Calculations on InGa5P3SbAs2 (Pm, No. 6) with GFN1-xTB (tight binding) yield a compression modulus of 65 GPa.